Calculated properties

Formula, Space group, Theory, ΔEf [eV per atom]
RbKPuF6, "P-31c, #163", r²SCAN, -3.5